compound	system	theory	remark	highest occupied level of the slab's upper half (relative to vacuum) [eV]	lowest unoccupied level of the slab's upper half (relative to vacuum) [eV]
a rearranged form of bare β-Ga2O3(010), after replacing 5.1 O per nm² by S	1.37 nm² cell	r2SCAN+rVV10	-	-6.89	-4.27
α-quartz SiO2(0001) with 9.7 geminal silanols per nm²	1.44 nm² cell	r2SCAN+rVV10	-	-8.38	-1.91
restructured amorphous Si3N4 surface bearing NH2 and NH following exchange of 1.7 NH2 per nm² for bromine	lateral cell area of 1.16 nm²	HSE06//r2SCAN+rVV10	one patch of a glass that a learned potential made	-6.29	-1.14
Br-substituted AlN(0001) (1.0 NH2 replaced per nm², top Al initially 75% NH2-capped and 25% NH3-capped)	lateral cell area of 1.00 nm²	r2SCAN+rVV10	the polar slab has an unscreened field	-5.50	-1.17
initially bare bixbyite In2O3(111), after adsorbing 5.1 HF per nm²	1.78 nm² cell	HSE06//r2SCAN+rVV10	a rebuilt layer, which a real surface needn't reach	-7.70	-4.83
initially bare monoclinic ZrO2(-111), after replacing 0.8 O per nm² by S	1.33 nm² cell	r2SCAN+rVV10	-	-6.90	-3.02
H-terminated Si(110) (one H per top Si atom) with 0.8 H per nm² replaced by Cl	lateral cell area of 1.25 nm²	HSE06//r2SCAN+rVV10	r2SCAN+rVV10 missed its lab check on level shifts	-5.23	-3.59
hydroxylated monoclinic HfO2(001), with 7.6 bridging OH per nm², after replacing 0.9 OH per nm² by Cl	lateral cell area of 1.05 nm²	HSE06//r2SCAN+rVV10	-	-7.79	-2.20